Calculations on Y2CuPdO6 (P21/c) with r2SCAN+U yield a V/N of 11 Å³ per atom.
Calculations on rhombohedral Sc3Pd4Cd (R-3m, No. 166) with r²SCAN yield a V/N of 18 Å³ per atom.
With r²SCAN, we obtain for cubic ZrNiCuZn (F-43m, No. 216) a V/N of 14 Å³ per atom.
Calculations on cubic VCrMnGa (F-43m, No. 216) with r²SCAN yield a V/N of 13 Å³ per atom.
With r²SCAN, we obtain for La4Fe3C5 (C2/m) a V/N of 18 Å³ per atom.
With r²SCAN, we obtain for orthorhombic Y2CuZn5 (Cmcm, No. 63) a V/N of 18 Å³ per atom.
Calculations on monoclinic Tb2Rh3Si5 (C2/c, No. 15) with r²SCAN yield a V/N of 16 Å³ per atom.
With r²SCAN, we obtain for tetragonal Ni4Pt5Zn (P4/mmm, No. 123) a V/N of 13 Å³ per atom.
Calculations on orthorhombic YSc2PuO8 (Cmmm, No. 65) with r²SCAN yield a V/N of 13 Å³ per atom.
With r²SCAN, we obtain for tetragonal Cu4Zn5 (I4/mmm, No. 139) a V/N of 13 Å³ per atom.
Calculations on KOH·H2O (P21/c) with r²SCAN yield a V/N of 10 Å³ per atom.
With r2SCAN+rVV10, we obtain for cubic Cs4NaCa3Br12 (Im-3m, No. 229) a V/N of 36 Å³ per atom.